Formula; Symmetry; Functional; Remark; Result
MgFeTi4O10; Amm2; r2SCAN+U; not an altermagnet; "spin polarisation of a current along its best direction 0.00 %; largest altermagnetic splitting 0.00 eV; mean altermagnetic splitting 0.000 eV"
CsAuTe; Pmma; r2SCAN+rVV10; -; "density 6.51 g/cm³; energy above competing phases -57 meV/atom; cohesive energy 3.16 eV/atom"